Simulation summary

* NaLuCu6O8 (Pm-3): r2SCAN+U energy relative to the most stable decomposition products 22 meV per atom
* Ta3Te2 (I4/mmm): r2SCAN+D4 (remark: with spin-orbit coupling) energy relative to the most stable decomposition products 32 meV per atom
* Mn5Ga (Cmmm): r2SCAN energy relative to the most stable decomposition products 14 meV per atom, N(EF) 0.60 per eV per atom
* Ta2NiB2 (Immm): r2SCAN (remark: with spin-orbit coupling) energy relative to the most stable decomposition products 32 meV per atom
* KBi5S8 (Cm): r2SCAN+rVV10 (remark: with spin-orbit coupling) energy relative to the most stable decomposition products 62 meV per atom
* PdBi (P21/c): r2SCAN (remark: with spin-orbit coupling) energy relative to the most stable decomposition products 48 meV per atom
* orthorhombic perovskite BiInO3 (Pna21): r2SCAN (remark: with spin-orbit coupling) energy relative to the most stable decomposition products 33 meV per atom
* Cu2HgSiTe2Se2 (Fmm2): r2SCAN (remark: with spin-orbit coupling) energy relative to the most stable decomposition products 43 meV per atom
* Li2SnSe3 (Cc): r2SCAN energy relative to the most stable decomposition products -14 meV per atom, atomisation energy per atom 3.29 eV atom⁻¹
* Au2S (Pn-3m): rev-vdW-DF2 (remark: with spin-orbit coupling) energy relative to the most stable decomposition products 61 meV per atom
* MgRhBi (Pnma): r2SCAN+rVV10 (remark: with spin-orbit coupling) energy relative to the most stable decomposition products 141 meV per atom
* BaPt5Ge2 (Immm): r2SCAN (remark: with spin-orbit coupling) energy relative to the most stable decomposition products 33 meV per atom
* Sr2SnBi2 (Immm): r2SCAN+rVV10 (remark: with spin-orbit coupling) energy relative to the most stable decomposition products 44 meV per atom
* CsTlO2 (P63/mmc): r2SCANh (remark: with spin-orbit coupling) energy relative to the most stable decomposition products 41 meV per atom
* PrNi2Bi2 (P4/nmm): r2SCAN+rVV10 (remark: with spin-orbit coupling) energy relative to the most stable decomposition products 146 meV per atom